DFT results

delafossite silver gallium oxide (No. 166) was studied in PBE0, where its formation energy equals -1.30 eV per atom.
Within HSE06+D3, triclinic K$_2$Mo$_2$O$_7$ (potassium dimolybdate) (No. 2) is found to have a formation energy of -2.06 eV per atom.
Within revTPSS, Sm2O3 (C2/m) is found to have a formation energy of -3.42 eV per atom. Measurements on it find a formation enthalpy of -1822.6 kJ/mol, or -3.778 eV/atom (monoclinic, 298 K).
Within BLYP, hexagonal NbCo$_3$ (No. 186) is found to have a formation energy of -0.10 eV per atom. As measured, NbCo3 (phase not stated) has a formation enthalpy of -14.1 kcal/mol (298 K).